Calculations on SrLaMg6 in Amm2 with r2SCAN yield a plasma frequency ωp of 3.19 eV, a square root of the mean-square Fermi velocity of 3.47 ×10⁵ m/s, a resistivity–mean free path product (ρλ) of 18.3 ×10⁻¹⁶ Ω m², a ħω_p,min of 3.08 eV, a maximum plasma frequency of 3.30 eV and a resistivity × MFP along the best axis of 17.1 ×10⁻¹⁶ Ω m².

With r2SCAN, we obtain for Ni1 Pt1 V1 in Pmmn an optical dielectric constant (real part, 633 nm) of 7.9 and an imaginary dielectric function ε2(633 nm) of 36.

With r2SCAN shifted to the HSE06 gap, we obtain for Cd2 O6 Pd1 Pu1 in C2/m a computed optical absorption onset relative to Eg of 0.03 eV, a photon energy at which the direct absorption coefficient reaches 10 μm⁻¹ of 2.20 eV and a limiting efficiency of a 0.5-micrometre-thick solar cell based on the direct absorption spectrum of 21.4 %.

Calculations on zinc metagermanate in Amm2 with r2SCAN yield an electron effective mass mn* (density of states) of 0.34 m0, a Nc at 300 K of 4.9e+18 cm^-3, an energy separation to the next conduction band of 3.08 eV, an effective mass of a hole (m*h) of 1.8 m0, a DOS effective mass m*_DOS (holes) of 5.4 m0 and an effective density of states at the valence band edge at 300 K of 3.1e+20 cm^-3.